Simulation summary

1. HfSiO4 [I41/amd], La on Hf's site next to N on O's site, charge 0, Cs symmetry: DFT (r2SCAN) length of the defect's N-Si bond 1.762 Å, total magnetic moment (spin contribution) 2 Bohr magnetons